Simulation summary

When GaP (F-43m) with Sn on 3.12% of the Ga sites (7.7×10²⁰ cm⁻³) (periodic array of neutral dopants, at the undoped r2SCAN lattice, site symmetry -43m) is calculated with DFT (r2SCAN) (remark: not checked against measurements), the mean NN distance dNN of Sn is 2.500 Å, the off-centre displacement of tin is 0.00 Å and the mean undoped-host bond length at the substitution site is 2.361 Å.